## Si-I, defect pair of a carbon interstitial and a substitutional aluminum dopant, charge 0, spin 1/2, about C2v symmetry, nucleus: Si with 3 Si at 2.33 to 2.34 Å and 1 Al at 2.35 Å, 3.51 Å from the atom with the most spin, mean of 2 alike
r²SCAN on HSE06 geometries results
remark: the isotropic part lacks core polarization
isotropic part of the ²⁹Si hyperfine tensor: -40.9 MHz
A_dip(²⁹Si) (A∥ = A_iso + 2A_dip): -4.92 MHz

## 4H-CSi, chromium-for-silicon substitution, 4H polytype, charge -1, spin 3/2, on the quasi-cubic site of Si, about Cs symmetry, nucleus: Si with 4 C at 1.85 to 1.91 Å, 3.12 Å from the atom with the most spin, mean of 2 alike
HSE06 results
remark: the isotropic part lacks core polarization
isotropic part of the ²⁹Si hyperfine tensor: -9.97 MHz
A_dip(²⁹Si) (A∥ = A_iso + 2A_dip): -0.72 MHz